- monoclinic Rh5Y8C12 (C2/m): r2SCAN Y 4d orbital occupancy per atom 1.9, band center ε_4d − E_F of occupied Y states -3.44 eV, Rh 4d orbital occupancy per atom 8.2, band center ε_4d − E_F of occupied Rh states -2.64 eV, C 2p orbital occupancy per atom 3.2, band center ε_2p − E_F of occupied C states -5.20 eV